* α-cristobalite SiO2(101) with 4.9 Si-CH3 per nm², recoil ejection of H from the surface, kick along the outward normal to the H atom, which has 1 H-C bond to the surface and is outermost, 1.63 nm² cell at 0 K: RPBE on r²SCAN geometries (remark: not checked against measurements) unrelaxed binding energy of H (cost of removal as a neutral atom, all atoms fixed) 4.79 eV